With r²SCAN+U, we obtain for LiFeSO5H (P21/c) a quadrupole coupling size (S) of 1.73 MHz and a highest NQR line (S) of 0.911 MHz.
With DFT (r2SCAN), we obtain for NiZrP (P-6m2) a quadrupole coupling size (Ni) of 2.42 MHz, a highest NQR line (Ni) of 1.21 MHz, a field gradient Vzz (P) of 0.71 ×10²¹ V/m² and a field gradient's asymmetry (P) of 0.00.
With r²SCAN+rVV10, we obtain for In2ScBiS6 (P21/m) a quadrupole coupling size (Sc) of 12.8 MHz and a highest NQR line (Sc) of 2.66 MHz.
With r²SCAN+U, we obtain for CrFe4LaSr4O15 (Cm) a quadrupole coupling size (Cr) of 52.8 MHz and a highest NQR line (Cr) of 26.4 MHz.
With DFT (r2SCAN), we obtain for Rb2CsSiF7 (P4/mbm) a quadrupole coupling size (Rb) of 3.33 MHz, a highest NQR line (Rb) of 1.76 MHz, a field gradient Vzz (Si) of -0.43 ×10²¹ V/m² and a field gradient's asymmetry (Si) of 0.55.
With DFT (r2SCAN), we obtain for anti-ThCr2Si2-type Er2BiO2 (I4/mmm) a quadrupole coupling size (O) of 0.660 MHz and a highest NQR line (O) of 0.198 MHz.
With DFT (r2SCAN), we obtain for MgSc2SiC (P4/mmm) a quadrupole coupling size (Mg) of 24.5 MHz, a highest NQR line (Mg) of 7.35 MHz, a field gradient Vzz (Si) of -0.27 ×10²¹ V/m², a field gradient's asymmetry (Si) of 0.00, a field gradient Vzz (C) of 1.28 ×10²¹ V/m² and a field gradient's asymmetry (C) of 0.00.
With r²SCAN+rVV10, we obtain for C4H4CuN2O4Re (P21/c) a quadrupole coupling size (Re) of 327 MHz and a highest NQR line (Re) of 90.3 MHz.
With DFT (r2SCAN), we obtain for InZr2HfC (P4/mmm) a quadrupole coupling size (Zr) of 96.4 MHz, a highest NQR line (Zr) of 28.9 MHz, a field gradient Vzz (In) of -1.38 ×10²¹ V/m², a field gradient's asymmetry (In) of 0.00, a quadrupole coupling size (In) of 25.8 MHz and a highest NQR line (In) of 4.30 MHz.
With DFT (r2SCAN), we obtain for Y8Zn2S (C2/m) a quadrupole coupling size (S) of 1.07 MHz and a highest NQR line (S) of 0.544 MHz.
With DFT (r2SCAN), we obtain for CoMnSi2 (P4/mmm) a quadrupole coupling size (Co) of 22.2 MHz, a highest NQR line (Co) of 4.75 MHz, a field gradient Vzz (Si) of 1.56 ×10²¹ V/m² and a field gradient's asymmetry (Si) of 0.60.
With r²SCAN+rVV10, we obtain for Y3SbAs2 (P-3m1) a quadrupole coupling size (As) of 4.63 MHz and a highest NQR line (As) of 2.32 MHz.